Crystal	Method	Remark	Result
amorphous Se-Ge-Te (26 at.% Ge and 14 at.% Te, balance Se)	DFT (r2SCAN)	a learned potential made the glass	static dielectric constant ε$_0$ 10.1
Zr-Si-Al glass (27 at.% Si and 11 at.% Al, balance Zr)	DFT (r2SCAN)	a learned potential made the glass	density 5.605 g/cm³; ⟨CN⟩ 11.8; bond length (mean) 3.038 angstrom; energy of formation from the elements -0.515 eV/atom
amorphous Zr-doped SiO$_2$ (7 cation % Zr)	r2SCAN with HSE06's shift	a learned potential made the glass	calculated Tauc-plot optical bandgap 5.84 eV; index of refraction at 633 nm 1.502
amorphous zirconium barium germanium oxide (Zr$_{0.59}$Ba$_{0.28}$Ge$_{0.13}$O$_{1.72}$)	r2SCAN with HSE06's shift	a learned potential made the glass	calculated Tauc-plot optical bandgap 5.21 eV; index of refraction at 633 nm 1.987
amorphous ITZO (Sn:Zn:In = 45:39:16)	DFT (r2SCAN)	a learned potential made the glass	static dielectric constant ε$_0$ 15.0
amorphous hafnium silicon aluminum oxide (Hf$_{0.71}$Si$_{0.17}$Al$_{0.12}$O$_{1.94}$)	DFT (r2SCAN)	a learned potential made the glass	static dielectric constant ε$_0$ 14.1
amorphous AlSrSiBaON (20 at.% Al, 12 at.% Sr, 10.2 at.% Si, 2.2 at.% Ba, 37.8 at.% O and 17.8 at.% N)	r2SCAN with HSE06's shift	a learned potential made the glass	calculated Tauc-plot optical bandgap 4.40 eV; index of refraction at 633 nm 1.797
Zr-Ti-Si glass (13 at.% Ti and 8 at.% Si, balance Zr)	DFT (r2SCAN)	a learned potential made the glass	density 6.153 g/cm³; ⟨CN⟩ 12.1; bond length (mean) 3.131 angstrom; energy of formation from the elements -0.0405 eV/atom
amorphous As37Se46Te17	DFT (r2SCAN)	a learned potential made the glass	static dielectric constant ε$_0$ 12.9
amorphous SiON (36.5 at.% Si, 44.4 at.% O and 19 at.% N)	DFT (r2SCAN)	a learned potential made the glass	static dielectric constant ε$_0$ 5.02
amorphous B-doped Al$_2$O$_3$ (23 cation % B)	DFT (r2SCAN)	a learned potential made the glass	static dielectric constant ε$_0$ 6.89
amorphous silicon yttrium tantalum oxide (Si$_{0.45}$Y$_{0.34}$Ta$_{0.21}$O$_{1.935}$)	hybrid DFT (HSE06)	a learned potential made the glass	calculated band gap including tail states 5.25 eV